1. alpha-quartz SiO2 (space group P3221, #154), Ag_i, charge +2, spin 1/2, about C2 symmetry, nucleus: Si with 4 O at 1.59 to 1.66 Å, 3.36 Å from the atom with the most spin, mean of 2 alike: HSE06 (remark: the isotropic part lacks core polarization) isotropic ²⁹Si hyperfine coupling a 2.43 MHz, axial ²⁹Si hyperfine coupling b (A∥ = a + 2b) -0.27 MHz
2. a-InGaZnO4 (low density, 4.75 g/cc), In atom (bonded to 6 O; 3.88 Å from the defect) at an O vacancy (charge +2; the missing O was bonded to 3 In; nearest metals In at 2.2 Å, In at 2.3 Å, In at 2.6 Å, Ga at 3.3 Å and Zn at 3.7 Å): r²SCAN (remark: not checked against measurements; a learned potential made the glass; includes a lasting rearrangement of the glass; without the cell's charged background, about 0.2 eV higher per unit of positive charge; with the core hole its sign may differ) initial-state In 1s binding-energy shift (relative to its element's mean in the defect-free film) -0.26 eV, initial-state In 1s binding-energy shift (relative to the same atom without the defect) 0.02 eV